A surface Mo atom (bonded to O and 10 Mo, and to Br of the adsorbate; 1.1 Å below the adsorbate-free surface's top heavy atom) beside reacted HBr (split into Br (on Mo) and H (on Mo)) on Mo(110) with half a monolayer of O adsorbed at three-fold hollows in a (2×1) pattern (at a coverage of 0.89/nm²) was studied in RPBE ΔSCF on r2SCAN+rVV10 geometries (remark: other products may be lower), where its Mo 3d5/2 BE (vs. EF, one-point calibration to experiment) equals 228.05 eV and its EB(Mo 3d5/2) − EB(substrate Mo 3d5/2) equals 0.15 eV.